DFT results

At the DFT-HSE06 level, ZrPtGeSi (space group Pmn21) shows an E_f of -0.7 eV atom⁻¹.

According to DFT-HSE06, ordered Sn₀.₂Ge₀.₈Se₀.₄Te₀.₆ (space group Cm) (remark: doubtful: it includes the strain energy of another functional's geometry) has an E_f of -0.1 eV atom⁻¹.

According to DFT-PBEsol, WFeCoSi (space group F-43m) has an E_f of -0.2 eV atom⁻¹.

According to SOGGA, Ge₃Si₁₁ (space group I-4m2) (remark: doubtful: it includes the strain energy of another functional's geometry) has an E_f of 0.0 eV atom⁻¹.

At the PET-MAD-S 1.6 (machine-learned potential) level, SnMoTe₄ (space group P-6m2) (remark: doubtful: it includes the strain energy of another functional's geometry) shows an E_f of 0.0 eV atom⁻¹.

At the MS-B86bl level, ordered Ta₀.₅Nb₀.₅N (space group Pmma) shows an E_f of -1.0 eV atom⁻¹.

According to DFT-r2SCAN, RbIBr2 (space group P63/mmc) has an E_f of -1.2 eV atom⁻¹.

At the DFT-r2SCAN level, AgCuCdPbSe₄ (space group I-4) shows an E_f of -0.4 eV atom⁻¹.

According to r2SCAN+rVV10, ordered WSe₀.₅S₀.₅Te (space group Pm) has an E_f of -0.4 eV atom⁻¹.

At the DFT-r2SCAN level, Nb₅VC₆ (space group P-3m1) shows an E_f of -0.7 eV atom⁻¹.

At the DFT-r2SCAN level, La₂ZnGa (space group P4/mmm) shows an E_f of -0.5 eV atom⁻¹.

According to DFT-PBEsol, SbAlO3 (space group R3m) has an E_f of -2.1 eV atom⁻¹.